Calculated properties

Crystal & Case & Theory & Index of refraction of the film at 233 nm & Film extinction coefficient at 233 nm \\
\hline
ludwigite-type Cu$_2$GaO$_2$(BO$_3$) & gap: HSE06, wavelength: 233, period: 94, width: 28, height: 141 & r2SCAN+U with the gap of HSE06, with independent particles & 2.22 & 0.49 \\